DFT results

According to r²SCAN, SrHfSiO5 (C2/c) has a magnetization M of 0.00 μ_B/atom.
According to HSE, rhombohedral LuAuS2 (R-3m) has a magnetization M of 0.00 μ_B/atom.
According to r²SCAN+rVV10, tetragonal AgHg2InS4 (I-42m) has a magnetization M of 0.00 μ_B/atom.
At the r²SCAN+rVV10 level, monoclinic BeZnAsI (Cc) shows a magnetization M of 0.00 μ_B/atom.
According to GGA-PBEsol, monoclinic RbAlTh2Ti2O10 (P2_1/c) has a magnetization M of 0.00 μ_B/atom.
At the r²SCAN level, cubic SiC4H12 (I-43m) shows a magnetization M of 0.00 μ_B/atom.
At the r²SCAN+rVV10 level, cubic Na2Ba2Te3 (I2_13) shows a magnetization M of 0.00 μ_B/atom.
According to r²SCAN, RaPd5 (P6/mmm) has a magnetization M of 0.00 μ_B/atom.
At the r²SCAN+rVV10 level, monoclinic Ac4Ga2AsN5 (C2/c) shows a magnetization M of 0.00 μ_B/atom.
At the r²SCANh level, orthorhombic Ba6SrPdSn8O24 (Pmm2) shows a magnetization M of 0.00 μ_B/atom.
According to r²SCAN, orthorhombic Ru7Nb3O20 (Cmmm) has a magnetization M of 0.00 μ_B/atom.
According to r²SCAN, rhombohedral ordered Ta7Te5.5Se7.5 (R3) has a magnetization M of 0.00 μ_B/atom.